elementary step CH$_3$CH$_2$I* ⟶ C$_2$H$_5$* + I* on a Ru(0001) surface precovered with trimethylenemethane, C(CH2)3, at 2.9 nm⁻², 1.02 nm² cell, tmm: trimethylenemethane
functional: harmonic transition-state theory on r²SCAN+rVV10//rev-vdW-DF2
remark: the same calculation in rev-vdW-DF2 missed its lab check on clean surfaces' barriers
log₁₀ of the forward rate constant k$_f$ (s⁻¹) at 200 °C: 4.7
log₁₀ of the forward rate constant k$_f$ (s⁻¹) at 300 °C: 5.9
log₁₀ of the forward rate constant k$_f$ (s⁻¹) at 400 °C: 6.8
log10 of the reverse rate constant in s⁻¹ at 300 °C, per site at unit coverages: -10.7
log10 of the reactive sticking coefficient at 300 °C, neglecting site blocking by the layer: -7.1

zinc-blende AsGa (#216), nearest-neighbor $\mathrm{Sn_{Ga}}$–$\mathrm{V_{Ga}}$ pair, charge 0, spin 1, about Cs symmetry, nucleus: As with 3 Ga at 2.44 to 2.46 Å, 3.71 Å from the atom with the most spin, mean of 2 alike
functional: PBEsol on HSE06 geometries
remark: probably depends on the cell's size
spin-up minus spin-down electron count in the atom's Voronoi cell: 0.230 electrons

bare 4H-SiC(11$\bar{2}$0), C atom (bonded to 3 H and N; one of 8 alike) of intact adsorbed Hf(NMe2)4, adsorbate coverage of 0.93 per nm²
functional: HSE06 ΔSCF on r²SCAN+rVV10 geometries
remark: not checked against measurements; partly dissociated, with a bond stretched by over 18%
C 1s core-level shift (CLS) vs. C bonded to 3 H and N in gas-phase TDMAH, averaged over 8 such atoms: 0.62 eV

C2H5 adsorbed on Mo(110) precovered with 2.3 (EtCp) per nm², 1.75 nm² cell
functional: optB88-vdW//rev-vdW-DF2
remark: the same calculation in rev-vdW-DF2 missed its lab check on clean surfaces
formation energy w.r.t. CH$_4$(g) + H$_2$(g): 0.94 eV

rutile TiO2 (P42/mnm), Mn on Ti's site, charge -1, spin 2, about D2h symmetry, nucleus: O with 2 Ti at 1.86 to 1.87 Å and 1 Mn at 2.09 Å, 2.09 Å from the atom with the most spin, mean of 2 alike
functional: DFT-HSE06
principal component of A(¹⁷O) with the smallest absolute value: -13.0 MHz
intermediate-magnitude principal value of the ¹⁷O hyperfine tensor: -13.2 MHz
largest-magnitude principal value of the ¹⁷O hyperfine tensor: -16.2 MHz
A$_{iso}$^core(¹⁷O): 0.38 MHz

a single Ag adatom at an A step (with a square microfacet) of Cu(111)
functional: transition-state theory on r²SCAN+rVV10
remark: this method missed its lab check on barriers
single-path rate of adatom descent at the step via the hopping mechanism at 25 °C: 1000 s⁻¹
single-path rate of adatom descent at the step via the hopping mechanism at 100 °C: 70000 s⁻¹
single-path rate of adatom descent at the step via the hopping mechanism at 250 °C: 8.5e+06 s⁻¹
single-path rate of adatom descent at the step via the hopping mechanism at 400 °C: 1.2e+08 s⁻¹

NH2 adsorbed on fluorinated α-Al2O3(0001), with 5.1 terminal F and 5.1 bridging F per nm², coverage 0.73 per nm², intact
functional: r²SCAN+rVV10
E$_{def}$,surf: 0.80 eV
deformation energy of the adsorbate: 0.02 eV
adsorbate-surface interaction energy relative to the deformed fragments: -2.32 eV
nonlocal dispersion contribution to the adsorption energy: -0.14 eV
ZPE change on adsorption: 0.14 eV
maximum harmonic frequency of the adsorbate: 3529 cm^-1

bcc Fe (Im-3m), Pd on Fe's site
functional: RPBE
remark: this method missed its lab check
formation energy change ΔE$_{form}$ for a -1.5% hydrostatic change in cell volume: 154 meV
formation energy change ΔE$_{form}$ for a +1.5% hydrostatic change in cell volume: -150 meV
formation energy shift under -2% in-plane biaxial strain on (110): 244 meV
formation energy shift under +2% in-plane biaxial strain on (110): -215 meV
change in defect formation energy at -1% strain under uniaxial stress along [100]: 31 meV
change in defect formation energy at +1% strain under uniaxial stress along [100]: -30 meV

Cp adsorbed on Ni-terminated δ-Ni2Si(100) (axes b < a < c) precovered with 15.3 Si per nm², in-plane cell area 1.05 nm²
functional: optB88-vdW//rev-vdW-DF2
remark: the same calculation in rev-vdW-DF2 missed its lab check on clean surfaces
formation energy w.r.t. CH$_4$(g) + H$_2$(g): 5.02 eV
coverage-induced change in adsorption energy from the clean surface (positive if weaker): 0.47 eV

amorphous In-Zn oxide (In:Zn = 1:2), Zn atom (neighbours O at 2.00, 2.03, 2.13, 2.18 and 2.23 Å; nearest metal Zn at 2.59 Å; 1.83 Å from the defect) at an O vacancy with one H 2.7 Å away (charge 0; as H on metal; the missing O was bonded to 1 In and 3 Zn; the metals nearest to the vacant site are Zn at 1.8 Å, Zn at 1.9 Å, Zn at 1.9 Å, In at 2.6 Å and In at 2.9 Å)
functional: DFT-r2SCAN
remark: a learned potential made the glass; it may ionize in a larger cell; this form is never the stable one in HSE06
s-channel spin population in the atom's projector augmented-wave sphere: 0.006 electrons
p-projected spin density integrated over the atomic PAW sphere: 0.009 electrons
d contribution to the atomic spin moment inside the PAW sphere: 0.014 electrons

Sn-O bond breaking by H$_3$PO$_4$(aq) in SnO$_2$ modeled as a Sn(OH)$_3$-OSn(OH)$_3$ cluster, extra explicit waters: 4, etchant: 1 M, path: new group binds to the metal first
functional: ωB97M-V/SMD//B3LYP-D4
remark: this method missed its lab check; includes the metal's uptake of water; the metal may hold too few waters; forms with a further bridge, which can be much lower, were left out
ΔG$_{RC}$ relative to isolated reactants (T = 25 °C): -108.8 kJ mol⁻¹
ΔG‡(TS1) vs. separated reactants (Sn–O formation, 25 °C): -80.0 kJ mol⁻¹
Gibbs free energy of the intermediate (bond intact, new non-water ligand on the metal) relative to the separated reactants at 25 °C: -124.3 kJ mol⁻¹
Gibbs free energy of the product complex relative to the separated reactants at 25 °C: -97.8 kJ mol⁻¹

near-interface Si dangling bond with two O and one Si back-bonds at SiO$_2$ on Si(111), 1.4 Å into the amorphous SiO2 from interface 1, total charge 0, reaction: Si-H + H′2 → Si-H′ + HH′
functional: HISS + transition-state theory with a kT/h prefactor
remark: one path at one site in one model; the same calculation in HSE06 missed its lab check
log10(k$_f$/s⁻¹) with zero-point energy correction at 125 °C: -14.9
log10(k$_f$/s⁻¹) with zero-point energy correction at 400 °C: -3.3
base-10 logarithm of the reverse rate constant (s⁻¹) including zero-point energy at 125 °C: -15.0
base-10 logarithm of the reverse rate constant (s⁻¹) including zero-point energy at 400 °C: -3.3

Si$_2$W (#139), vacancy-assisted Pd migration, on the Si sublattice, in a pair with one Si vacancy
functional: DFT-r2SCAN
remark: this method missed its lab check; may not be converged with the cell's size
Q at fixed vacancy concentration: 0.93 eV

interstitial Ni in amorphous Al$_3$O$_3$N, charge q = +1, E$_F$ − E$_{VBM}$ = E$_g$/2, mean of the per-cell minimum-energy sites
functional: DFT-r2SCAN
remark: not checked against measurements; a learned potential made the glass; the glass settled further in some cells
heat of solution relative to bulk Ni: 1.85 eV
solution energy referenced to the isolated Ni atom: -2.74 eV

gaseous VH(vinyl)3, name: hydridotrivinylvanadium
functional: G0W0@ωB97X-D3(BJ)//ωB97X-D3(BJ)
remark: not checked against measurements
binding energy of occupied level 13, counted from the highest, with levels of like energy grouped: 14.4 eV
binding energy of occupied level 14, counted from the highest, with levels of like energy grouped: 14.8 eV
binding energy of occupied level 15, counted from the highest, with levels of like energy grouped: 16.2 eV
binding energy of occupied level 16, counted from the highest, with levels of like energy grouped: 16.5 eV
binding energy of occupied level 17, counted from the highest, with levels of like energy grouped: 18.0 eV
binding energy of occupied level 18, counted from the highest, with levels of like energy grouped: 18.0 eV

Ge(111) terminated with one H per outermost Ge atom, etch step (*Ge)3Ge(OCH3) + HF(g) → (*Ge)2GeF(OCH3) + *GeH (HF breaking the Ge-Ge back bond), surface area of 1.25 nm² per cell
functional: transition-state theory on HSE06-D3(BJ)//r²SCAN+rVV10
remark: r2SCAN+rVV10 missed its lab check on barriers
log10 of the rate per vacant site in s⁻¹ for barrier crossing from the gas phase, 1 Torr and 25 °C: -26.3
log10 of the rate per vacant site in s⁻¹ for barrier crossing from the gas phase, 1 Torr and 250 °C: -13.7
log10 of the rate per vacant site in s⁻¹ for barrier crossing from the gas phase, 1 Torr and 600 °C: -6.8
log10 of the kinetic constant in s⁻¹ for the adsorbed molecule passing over the barrier at 25 °C: -25.3
log10 of the kinetic constant in s⁻¹ for the adsorbed molecule passing over the barrier at 250 °C: -9.0
log10 of the kinetic constant in s⁻¹ for the adsorbed molecule passing over the barrier at 600 °C: -0.3

amorphous InGaZnO4 with 6.9 OH per nm², N atom (in C6H17HfN2O; bonded to 2 C and Hf) of the adsorbed product of the step O-Hf(NEtMe)3* + H2O → O-Hf(NEtMe)2(OH)* + HNEtMe (earlier: Hf(NEtMe)4 binds at O-H and loses NEtMe as HNEtMe), coverage 0.86 per nm²
functional: HSE06 ΔSCF on r²SCAN+rVV10 geometries
remark: its lab check passed, but had no case like this; one small patch, and a learned potential made the glass; the surface is metastable, as it has a lower form; the product may have lower forms
binding energy E$_b$ of the nitrogen 1s level with respect to the vacuum level of the surface without adsorbates (calibrated to one measured line): 401.80 eV

a-InGaO (In:Ga = 1:2), O atom (of a hydroxyl; neighbours Ga at 1.94 Å (which has 4 O), In at 2.13 Å (6 O); H at 0.984 Å; 0.98 Å from the defect) at interstitial H (charge -1; as a hydroxyl; nearest metals Ga at 2.5 Å, In at 2.6 Å, Ga at 2.8 Å, In at 2.9 Å and Ga at 2.9 Å)
functional: LAK ΔSCF on r²SCAN geometries
remark: a learned potential made the glass; metals trap two of the electrons, and in HSE06 such forms are almost never as stable as charge +1; includes a lasting rearrangement of the glass; without the cell's charged background, about 0.2 eV higher per unit of positive charge
ΔBE(O 1s) relative to the O mean in the defect-free film: 0.59 eV

clean Pd(111), Si atom (in ClSi; bonded to Cl, and to 3 Pd of the surface) of reacted Si2Cl6 (split into Cl3Si (on Pd), 2 × Cl (on Pd) and ClSi (on Pd)), adsorbate coverage of 0.95 per nm²
functional: r²SCAN on r²SCAN+rVV10 geometries
remark: other products may be lower
ground-state Bader charge of Si: 1.88 e
Bader atomic charge q(Si) in the core-hole final state, hole charge counted: 0.88 e
adsorbate's uptake of Bader electrons in response to core ionisation (overstates the charge transfer): 1.78

Si$_2$Ti (#63), I bound to the Si vacancy, most stable Si vacancy site, I with 4 Ti and 8 Si neighbors
functional: DFT-r2SCAN
remark: rough, from a coarse k-mesh
relaxation volume: 15.8 Å^3

HfS$_2$-supported PtSSe layer (S-Pt-Se upward) in AbC BaC registry, sites labeled bottom to top, uppercase for anions and lowercase for cations, strained to the same lattice parameter
functional: r²SCAN+rVV10
remark: not checked against measurements
energy difference relative to the AbC AcB stacking configuration: 9.10 meV per unit cell
van der Waals gap (distance between facing atomic planes): 3.027 Å
electrostatic potential difference (vacuum above minus vacuum below): 552.8 mV
interlayer C-mode frequency (rigid-layer approximation): 14.0 cm^-1
rigid-layer breathing mode frequency: 27.7 cm^-1
bottom-to-top interlayer electron transfer Δn: 5.15 ×10¹² cm⁻²

gaseous Ga(C7H9N)Cl3 (C7H9N has SMILES Cc1cncc(C)c1), from the P$\bar{1}$ polymorph, 2 formula units per primitive cell
functional: rev-vdW-DF2
smallest harmonic vibrational wavenumber ν̃_min: 7 cm^-1

polar Pca2_1 Hf$_{0.5}$Zr$_{0.5}$O$_2$(001) slab between the O faces of two IrO$_2$(100) electrodes shorted together, 8 cation planes thick, ordered alloy, rutile IrO2 strained to fit the film, abrupt single-domain model, polarization counted from cubic fluorite, with 1/2 O added for each outermost cation at its top interface, polarized toward the top interface, reached by spontaneous reversal from the opposite polarity, planes counted from the interface that the polarization points away from
functional: r²SCAN+rVV10
remark: not checked against measurements
DOS at the Fermi level in cation layer 7: 0.0025 per eV per cation
DOS at the Fermi level in cation layer 8: 0.040 per eV per cation

diamond cubic Si, nearest-neighbor $\mathrm{Bi_{Si}}$–$\mathrm{Pt_{Si}}$ pair, charge 0, spin 1/2, about Cs symmetry, nucleus: Si with 3 Si at 2.34 Å and 1 Bi at 2.62 Å, 4.34 Å from the atom with the most spin, mean of 2 alike
functional: DD-PBE0 on HSE06 geometries
remark: the ground state is unsure
spin-up minus spin-down electron count in the atom's Voronoi cell: 0.041 electrons

elementary step CH$_3$NH$_2$* → CH$_3$* + NH$_2$* over Al/Cu-terminated CuAl$_2$(101) (θ phase)
functional: rev-vdW-DF2
transition-state C–N bond length for the bond being broken: 2.16 Å
TS imaginary mode frequency with a frozen slab (absolute value): 529 cm^-1
q$_{Bader}$(ads) at the TS: -0.57 e
zero-point energy correction to the forward activation energy: -0.15 eV

RhSi (#62), Cr impurity, rich limits from the elemental reference phases or the onset of spontaneous vacancy formation, neglecting secondary compound phases
functional: PBEsol on r²SCAN geometries
remark: the same calculation in r2SCAN missed its lab check; this route is in doubt
equilibrium E$_a$ for Rh-vacancy-assisted diffusion from the ground-state site, Rh-rich: 5.85 eV
equilibrium activation energy Q for diffusion via Rh vacancies in the Si-rich limit, measured from its lowest-energy site: 3.90 eV

ZB InP, nearest-neighbor $\mathrm{Be_{In}}$–$\mathrm{N_{P}}$ pair, charge +2, Cs symmetry, local vibrational mode: the 7th highest of 9 found about its light atoms, in a phonon gap
functional: DFT-r2SCAN
remark: its lab check passed, but had no case like this
wave number within the harmonic approximation: 242 cm^-1
harmonic LVM frequency (defect nitrogen as ¹⁵N instead of ¹⁴N): 241 cm^-1

Ir(cod)Cp adsorbed on Ir(111) precovered with 5.6 NH per nm², 1.61 nm² cell, cod: 1,5-cyclooctadiene
functional: r²SCAN+rVV10//rev-vdW-DF2
remark: the same calculation in rev-vdW-DF2 missed its lab check on clean surfaces; the layer has a lower arrangement that the search missed; the search may have missed a lower arrangement of the layer; it binds differently on the clean surface
coverage-induced change in adsorption energy from the clean surface (positive if weaker): 0.29 eV

rhombohedral Bi$_2$Te$_3$, $\mathrm{Ru_{Bi}}$ center, each chemical potential set to the energy per atom of the pure element
functional: r²SCAN+rVV10 with HSE06 band edges
remark: not checked against measurements
formation energy (E$_F$ = E$_g$/2): 1.40 eV
thermodynamically stable charge state at E$_F$ = E$_{VBM}$ + E$_g$/2: -1 e

HfO$_4$Zr (#7), nearest-neighbor $\mathrm{W_{Hf}}$–$\mathrm{H_{i}}$ pair, polar orthorhombic phase, Hf and Zr in alternate (001) planes, charge -2, spin 1/2, about C1 symmetry, nucleus: Hf with 7 O at 2.03 to 2.31 Å, 3.83 Å from the atom with the most spin
functional: DD-PBE0 on HSE06 geometries
remark: hardly checked against measurements for such a metal; the isotropic part lacks core polarization
¹⁷⁷Hf isotropic hyperfine parameter a$_{iso}$: 2.86 MHz
dipolar ¹⁷⁷Hf hyperfine coupling constant T (A∥ = a$_{iso}$ + 2T): 0.13 MHz

a-InZnO (In:Zn = 2:1), O atom (of those within 4 Å) whose 1s level changes most at an O vacancy (charge 0)
functional: LAK on r²SCAN geometries
remark: such values missed their lab check; a learned potential made the glass; some sites may ionize in a larger cell; some sites aren't minima in HSE06; some sites include a lasting rearrangement of the glass
¹⁷O NQCC magnitude abs(C_Q), averaged over the 5 sites where it is bonded to 4 In: 2.44 MHz

transition state for the gas-phase protolysis reaction Ti(NH$_2$)$_2$Cl$_2$ + NH$_3$ → Ti(NH$_2$)$_3$Cl + HCl, along the singlet reaction coordinate
functional: ωB97X-D3(BJ)
r_Ti–Cl (breaking bond): 3.67 Å
Mayer bond order of the scissile titanium–chlorine bond: 0.08
r_H–N (breaking bond): 1.66 Å
Mayer bond order of the scissile hydrogen–nitrogen bond: 0.15
forming Ti–N bond length: 1.94 Å
Mayer bond order of the forming Ti-N bond: 0.94